| Compound | Symmetry | System | Functional | Remark | Mean electron mass [m_e] | measured |
|---|---|---|---|---|---|---|
| pyrochlore Mn2Y2O7 | - | under biaxial strain of +1.5% in the (001) plane, other dimensions fixed | DFT-PBEsol | - | 1.08 | - |
| AlGaInAs3 | Imm2, orthorhombic | - | DFT-PBEsol | - | 0.04 | - |
| marcasite-type FeSe2 | Pnnm | - | DFT-PBE | doubtful | 1.35 | - |
| TiPbY2O6 | R32, rhombohedral | - | DFT-r2SCAN | - | 2.36 | - |
| CdMgGe2P4 | I-4, tetragonal | +2.4% isotropic strain within the (001) plane | revTPSS | - | 0.22 | - |
| W2S3Te | Pmc21, orthorhombic | -3.6% uniaxial deformation along [100] | PBE+D3(BJ) | doubtful | 0.47 | - |
| bismuth tantalate | Cmc21, orthorhombic | +1.5% [100] uniaxial strain, lateral dimensions fixed | DFT-PBE | - | 0.79 | - |
| Li7NaO4 | Cm, monoclinic | - | rev-vdW-DF2 | - | 0.66 | - |
| HfSiC2 | P63mc | - | DFT-PBE | - | 0.52 | - |
| HfSi5N8 | Pm, monoclinic | - | DFT-PBE | - | 0.94 | - |
| CdSnO2 | P4/nmm | at 1 GPa | r2SCAN+rVV10 | - | 0.47 | - |
| MgCd2ZnS4 | Pm | +2.4% biaxial strain in the (001) plane, other dimensions held | DFT-PBEsol | - | 0.16 | - |
| Pb6SeTe5 | P-3m1 | -1% uniaxial strain along [11-20] | DFT-r2SCAN | - | 0.15 | - |
| 2H-silicon carbide | - | - | DFT-PBEsol | - | 0.35 | SiC (alpha, wurtzite, P63mc): electron mass 0.6 m_e (300 K) |
| CdLi2SiTe4 | I-4, tetragonal | +6.75% [100]/[001] shear strain | DFT-PBEsol | doubtful | 0.60 | - |
| MoWSTe3 | P3m1, trigonal | -2.4% isotropic strain within the (0001) plane | rev-vdW-DF2 | - | 0.47 | - |